Computed values

PBEsol predicts that WMoSi<sub>4</sub> [P2] has a minimum distance from Si to its nearest neighbors of 2.549 angstrom and a maximum first-shell Si–neighbour separation r<sub>max</sub> of 2.674 angstrom.